Formula & Symmetry & System & Functional & Remark & Result \\
\hline
electron-induced loss of a singly charged chlorine cation from gas-phase WCl2(NH2) leaving neutral WCl(NH2) and 2 free electrons & - & - & r²SCAN-D4//ωB97X-D3(BJ) & not checked against measurements; a ground state's spin is unsure & minimum energy thermochemically required for the reaction at 0 K 17.70 eV \\
bare Ru(0001) & - & reaction SiH3(NiPr2) → SiH2(NiPr2)* + H* (SiH3(NiPr2) = (diisopropylamino)silane) at a full inhibitor layer of butanethiol (bound by BuSH → C4H9S* + ½ H2; 5.7 per nm²), less one molecule per cell,, 1.57 nm² cell & rev-vdW-DF2//r²SCAN+rVV10 & not checked against measurements; other bonds change too & reaction energy to the adsorbed products, relative to the separated reactants -0.88 eV \\
wz-AlN with a cation-site B concentration of 6.25% & - & stress-free, one quasi-random Al45B3N48 cell & DFT (PBEsol) & not checked against measurements & lattice constant a 3.080 angstrom; c-axis lattice constant 4.933 angstrom \\
monoclinic ZrO2(010) between TiN(001) electrodes with 5.5 more O per nm² & - & Ti atom (bonded to 1 O at 1.98 Å and 5 N at 2.09 to 2.14 Å; 2.2 Å from the defect's centre; in the electrode's outer plane) at an O vacancy (2.0 Å into the monoclinic ZrO2(010) from the electrode's outer plane) in a stack & r²SCAN ΔSCF & atoms' shifts narrowly missed their lab check; one small model of the interface; includes a wider rearrangement of the stack; atoms move off their sites; the defect has rebonded away from its first site & ΔE_B(Ti 2p) relative to the same atom in the defect-free system -0.53 eV \\
niobium-doped 2H-MoS2 (P63/mmc) at a doping level of 3.7×10²⁰ atoms/cm³ (2% Mo-site substitution) & - & bulk layered crystal, periodic array of neutral dopants, at the undoped r2SCAN+rVV10 lattice, no spin-orbit coupling & r²SCAN on r²SCAN+rVV10 geometries & the same calculation in HSE06 missed its lab check & calculated E_g(charged) − E_g(neutral) for the undoped host with as many holes in jellium 0.004 eV; conductivity effective mass of the undoped host with an equal hole concentration in jellium 0.787 m_0; unscreened plasmon energy of the undoped host at matched hole density in a homogeneous neutralizing background 0.804 eV \\
antipolar orthorhombic (Pbca) Hf0.5Zr0.5O2 with Ga on 3.12% of the cation sites, Sc on 3.12% of the cation sites and compensating vacancies on 1.56% of the O sites & - & stress-free, one quasi-random Hf15Zr15GaScO63 cell & r2SCAN meta-GGA & not checked against measurements & calculated E_g (counting any defect levels) 4.2 eV \\
cubic TaC & Fm-3m & neutral C-site vacancy, rich limits set by the pure elements or spontaneous vacancies, ignoring other compounds & r2SCAN meta-GGA & not checked against measurements & E_f (Ta-rich) 0.00 eV; E_f (C-rich) 0.63 eV \\
amorphous In-Ga-Zn-O (In:Ga:Zn = 4:1:1) & - & In atom (bonded to 6 O at 2.07 to 2.49 Å), defect-free, quenched sample 4 & r²SCAN with semicore states & such values missed their lab check, which had only other elements; a learned potential made the glass & quadrupole coupling constant C_Q of ¹¹⁵In 228 MHz \\
the reaction Ta(NH2)F5* → Ta(NH2)F4* + F* on N-terminated ε-TaN(10-11) & - & - & rev-vdW-DF2 & this method missed its lab check; a bond is so stretched that an adsorbate may be little more than its pieces; the path may not begin at the reactant's pose; the saddle is mainly another motion than the bond's breaking & intrinsic activation energy of the surface step, from the adsorbed reactant 0.18 eV \\
methylated amorphous SiO2 with 2.8 Si-CH3/nm² and 1.4 OH/nm² (model of SiOCH) & - & reaction [C8H18O3P]* + Ru(tmm)(CO)3 → [C8H18O3P]Ru(tmm)(CO)2* + CO (Ru(tmm)(CO)3 = tricarbonyl(trimethylenemethane)ruthenium) at a full inhibitor layer of octylphosphonic acid (bound by OctPO3H2 + OH* → PC8H18O3* + H2O; 0.7 per nm²), 1.45 nm² cell & HSE06-D3(BJ)//r²SCAN+rVV10 & not checked against measurements; an unconfirmed saddle; one patch of a glass that a learned potential made; the slab may have a lower form & E_TS − E(separated reactants) 1.32 eV; activation energy from the adsorbed state 2.04 eV \\
interstitial S inside the layer in free-standing monolayer GaS & - & - & rev-vdW-DF2 & - & equilibrium charge state at midgap 0.00 e \\
corundum (Al2O3) & - & S atom occupying an O lattice site, net spin 0 μB at charge +4 and 1 μB at charge +3 & HISS & it has rearranged away from the named sites; one charge is never the lowest (negative U); an unsure charge correction; the carrier changes its orbital on the way; such barriers missed their lab check, and real ones can be far lower & activation barrier for capture of an electron at charge +4, Marcus model 0.50 eV; classical hole-capture energy barrier from the crossing of the configuration-coordinate curves, initial charge +3 0.17 eV; ΔE_b for h⁺ capture (Marcus), initial charge state +3 0.25 eV \\
transition state of the gas-phase reaction Hf(CH3)2Cp2 + Si(NH2)4 → Hf(CH3)(NH2)Cp2 + Si(CH3)(NH2)3 & - & singlet path; second reactant: a molecular model of an amino group; surface modeled: silicon nitride & ωB97X-D3(BJ) & another of the model's groups binds in the highest saddle, which may lie too low & distance between the Hf and C atoms of the bond being broken 2.55 angstrom; Mayer bond order of the scissile hafnium–carbon bond 0.64; distance between the Si and N atoms of the bond being broken 1.78 angstrom; Mayer bond order of the scissile silicon–nitrogen bond 0.98; length of the developing hafnium–nitrogen bond 2.37 angstrom; MBO of the forming Hf–N bond 0.51 \\
InGaZnO4 in the amorphous state & - & O atom (neighbours Ga at 1.85 Å (which has 4 O), In at 2.10 Å (5 O), In at 2.14 Å (5 O)), defect-free, quenched sample 4, 1 eV broadening, energy scale calibrated to ZnO's measured peak & LAK with a full core hole on r²SCAN geometries & not checked against measurements; a learned potential made the glass & X-ray absorption cross section at the single peak of the oxygen K edge 0.98 Mb \\
HfO2 (polar orthorhombic Pca2₁) doped with Sm on 12.5% of the cation sublattice and charge-balanced by vacancies on 3.12% of O sites & - & stress-free, one quasi-random Hf28Sm4O62 cell, uniform polarization reversal through the tetragonal structure & HSE06 on r²SCAN+rVV10 geometries & not checked against measurements; the tetragonal structure is distorted; the reversed state isn't stable & energy barrier to the tetragonal phase 51.2 meV per formula unit \\
4H-SiC & - & P interstitial, in the lowest form on its migration path & DD-r²SCAN & a rival form or path lies close; not checked against measurements & trace of the relaxation volume tensor for q = -1, E_F at the VBM 23.1 Å3; relaxation volume ΔV_rel of the -1 charge state, Fermi energy at the conduction band edge 22.6 Å3 \\